Calculated properties

* α-Al2O3, Mn on the Al site (Mn_Al), charge 0, spin 2, about C1 symmetry, nucleus: O with 3 Al at 1.83 to 1.94 Å and 1 Mn at 1.96 Å, 1.96 Å from the atom with the most spin: DD-PBE0 on HSE06 geometries isotropic hyperfine interaction with the oxygen-17 nucleus -8.78 MHz, axial component of the ¹⁷O hyperfine tensor, (A∥ − A_iso)/2 -1.05 MHz, C_Q(¹⁷O) 2.24 MHz, local spin population from Voronoi analysis 0.061 electrons
* amorphous Ga-Zn oxide (Ga:Zn = 1:2), Ga atom (bonded to 4 O; 3.73 Å from the defect) at an O vacancy holding one H (charge +1; as H on metal; the missing O was bonded to 1 Ga and 3 Zn; nearest metals Zn at 1.8 Å, Zn at 1.9 Å, Zn at 2.8 Å, Ga at 3.0 Å and Zn at 3.2 Å): DFT (r2SCAN) (remark: such values missed their lab check; a learned potential made the glass; includes a lasting rearrangement of the glass) ⁷¹Ga quadrupole coupling C_Q (eQV_zz/h) -11.8 MHz, quadrupolar asymmetry parameter η_Q 0.83